Simulation summary

At the HSE06 level, Sc2HfO2 in Immm, #71 shows a ΔHf of -2.2 eV per atom.
At the r²SCAN level, MgHfN2 in R-3m, #166 (at p = 7.5 GPa) shows a volume strain εV of -3.411 %.